RPBE predicts that a single Cu adatom on a pseudomorphic Zn bilayer on Cu(100) (remark: the same calculation in r2SCAN+rVV10 missed its lab check on metal adatoms; a lower site may have been missed; the adatom is metastable, as it's lower once it enters or rearranges the surface; the adatom is partly embedded, or the surface buckles under it; the added element's arrangement is assumed) has an adatom adsorption energy, E_ads = E(slab+atom) − E(slab) − E(atom) of -2.627 eV.

HSE06+D3(BJ)//r²SCAN+rVV10 predicts that a single Ir adatom supported on a MoTe₂ monolayer sheet (remark: the same calculation in r2SCAN+rVV10 missed its lab check on metal adatoms) has an adatom adsorption energy, E_ads = E(slab+atom) − E(slab) − E(atom) of -3.416 eV.

HSE06+D3(BJ)//r²SCAN+rVV10 predicts that a single N adatom on uncoated InP(110) (remark: not checked against measurements; the adatom is metastable, as it's lower once it enters or rearranges the surface) has an adatom adsorption energy, E_ads = E(slab+atom) − E(slab) − E(atom) of -2.845 eV.

GGA-PBEsol gives an individual N atom on the (211) surface of Mo (remark: not checked against measurements) an adatom adsorption energy, E_ads = E(slab+atom) − E(slab) − E(atom) of -7.084 eV.